Computed values

| Compound | Space group | Method | Average nearest-neighbor distance at the 10-coordinate Ru site [Å] |
|---|---|---|---|
| NiRu₂HfSi₄ | Pm | r2SCAN | 2.677 |
| Co₅Ru₃Si₈ | Cm | PBE | 2.591 |
| RuPdPt₂Si₄ | Pm | PBE | 2.632 |
| NiRu₂CoSi₄ | Pm | PBE | 2.604 |
| Ni₃RuGe₂Si₂ | Pm | PBEsol | 2.592 |